Simulation summary

VMg3N2Se2 (space group P21, No. 4) | r2SCAN+rVV10 | mean atomic volume: 16.8 Å³/atom
CrIn2Te6 (space group P21/c, No. 14) | r2SCAN+rVV10 | mean atomic volume: 31.3 Å³/atom
Ge5OSe4 (space group C2, No. 5) | r2SCAN+rVV10 | mean atomic volume: 22.4 Å³/atom
SnSe3 (space group P1, No. 1) | r2SCAN+rVV10 | mean atomic volume: 26.5 Å³/atom
PtSiSb2 (space group Pca21, No. 29), nonmagnetic calculation | r2SCAN+rVV10 | mean atomic volume: 21.8 Å³/atom
ScFe2O2F5 (space group P21/c, No. 14) | r2SCAN+U | mean atomic volume: 12.2 Å³/atom
NbHfO4 (space group I41md, No. 109) | r²SCAN | mean atomic volume: 12.3 Å³/atom
Hf2CoO5 (space group P21/m, No. 11) | r2SCAN+U | mean atomic volume: 11.5 Å³/atom
Mg5CBi2 (space group C2/m, No. 12) | r2SCAN+rVV10 | mean atomic volume: 21.2 Å³/atom
InZn2AgSe4 (space group P63mc, No. 186) | r2SCAN+rVV10 | mean atomic volume: 22.5 Å³/atom
SnSF2 (space group I-4m2) | r2SCAN+rVV10 | mean atomic volume: 18.4 Å³/atom
RhSbTe (space group P213, No. 198) | r²SCAN | mean atomic volume: 22.4 Å³/atom
TaGaCoS5 (space group P3m1, No. 156) | HSE06+D3 | mean atomic volume: 17.4 Å³/atom
K4SrCr3O12 (space group P-3) | HSE06 | mean atomic volume: 18.1 Å³/atom
GaPdMn2 (space group P4/nmm, No. 129) | r²SCAN | mean atomic volume: 14.5 Å³/atom
PtY2Se4 (space group P4/mmm, No. 123) | r2SCAN+rVV10 | mean atomic volume: 24.2 Å³/atom